Calculated properties

compound, system, theory, remark, result
elementary step Ru(CH3)F4* + * → RuF4* + CH3* on Ru(0001), -, RPBE//rev-vdW-DF2, further bonds break past the saddle, reaction barrier measured from the adsorbed reactant 0.36 eV
formation of NH2NH* and H* from N2H4* on the Mo(110) slab with Cp preadsorbed at a surface density of 2.3 nm⁻², simulation cell of 1.75 nm² in the surface plane, r²SCAN+rVV10//rev-vdW-DF2, "the same calculation in rev-vdW-DF2 missed its lab check on clean surfaces' barriers; the barrier may be too high, as the path starts above the reactants' lowest state", "reaction barrier measured from the adsorbed reactant 0.59 eV; reverse barrier height, Eb,rev, from products at infinite separation on the surface 2.17 eV"
dissociation of adsorbed cyclo[CH(O)CHCHCHCHCH] into adsorbed C6H6 and O on the Rh(111) surface, -, optB88-vdW//rev-vdW-DF2, the same calculation in rev-vdW-DF2 missed its lab check, reaction barrier measured from the adsorbed reactant 0.68 eV
the reaction Zn(C2H5)2* → Zn(C2H5)* + C2H5* on Ir(111), -, RPBE//rev-vdW-DF2, it probably has a faster way to split; further bonds break past the saddle, reaction barrier measured from the adsorbed reactant 0.03 eV; transition-state energy relative to the gas-phase reactant -0.01 eV